Computed values

We ran r2SCAN+rVV10 on a surface Si atom (bonded to 3 O, and to F of the adsorbate; 1.2 Å below the adsorbate-free surface's top heavy atom) beside reacted BF3 (split into BF2 (on O) and F (on Si)) on amorphous SiO2 with 4.1 OH per nm² (coverage 0.69 per nm²) (remark: one small patch, and a learned potential made the glass; the surface is metastable, as it has a lower form; other products may be lower) and found that its shortest Si–O bond length is 1.58 Å, its d_max(Si–O) is 1.63 Å and its Si–F(ads) bond length is 1.59 Å.